DFT results

- Al3B5N5As3 (P3m1): DFT (r2SCAN) (remark: doubtful: the result may have an error that comes from the set-up or the analysis) average distance from the N site to its first coordination shell 1.770 angstrom
- Ga4AlBN4Sb2 (Cm): DFT (r2SCAN) average distance from the N site to its first coordination shell 1.908 angstrom